Computed values

CdZn3O4 (Cm) (+1% uniaxial strain along [100]) was studied in GLLB-SC, where its harmonic mean of the directional hole effective masses equals 0.591 mₑ.
KLaTi2O6 (Amm2) (at 8 GPa) was studied in HSEsol, where its calculated minimum vertical band gap equals 3.523 eV.
SnGeO4 (Cmmm) (+1.5% biaxial strain in the (010) plane) was studied in DFT-PBE (remark: doubtful: the gap is so narrow that the bands may be inverted), where its harmonic mean of the directional hole effective masses equals 1.430 mₑ.
Within PET-OMat-S+D3(BJ) (machine-learned potential), ordered MgSn$_{0.5}$Si$_{0.5}$N$_{2}$ (Aem2) is found to have a formation enthalpy of -0.9 eV atom⁻¹.
CdHgS2 (R3m) (+2.4% biaxial strain in the (0001) plane) was studied in DFT-PBE, where its average volume per atom equals 27 Å^3/atom.
Within DFT-PBEsol, a sheet of WMoSe4 (+0.8% uniaxial strain along a shortest lattice vector) is found to have a lowest q = 0 optical phonon frequency ν$_{opt}$ (minus sign if imaginary) of 102.7 cm-1.
Within DFT-PBE, La$_{2}$YAl$_{3}$O$_{9}$ (P-3m1) (remark: without LO-TO splitting) is found to have a highest Γ-point phonon frequency of 784 cm-1.
Within DFT (LDA), ordered Mg$_{0.5}$Hg$_{0.5}$S (R3m) is found to have an elastic Debye temperature θ$_{D}$ of 212.3 K.